| Compound | Space group | Theory | Formation energy per O atom by the RPA [eV] |
|---|---|---|---|
| Sc<sub>2</sub>YLaO<sub>6</sub> | No. 26 | derived from the RPA on formation and cohesion (on PBEsol's orbitals) | -6.31 |
| LaYO3 | P3m1 | derived from the RPA on formation and cohesion (on PBEsol's orbitals) | -6.08 |
| Ti<sub>2</sub>BaO<sub>5</sub> | No. 5 | derived from the RPA on formation and cohesion (on PBEsol's orbitals) | -5.24 |
| Ba<sub>3</sub>Ti<sub>3</sub>O<sub>12</sub>B<sub>2</sub> | No. 189 | derived from the RPA on formation and cohesion (on PBEsol's orbitals) | -5.23 |
| ScYO<sub>3</sub> | No. 62 | derived from the RPA on formation and cohesion (on PBEsol's orbitals) | -6.39 |
| hexagonal La<sub>2</sub>O<sub>3</sub> | - | derived from the RPA on formation and cohesion (on PBEsol's orbitals) | -5.93 |
| Nb<sub>2</sub>MgSr<sub>3</sub>O<sub>9</sub> | No. 164 | derived from the RPA on formation and cohesion (on PBEsol's orbitals) | -5.22 |
| SrY2TiO6 | P21 | derived from the RPA on formation and cohesion (on PBEsol's orbitals) | -5.89 |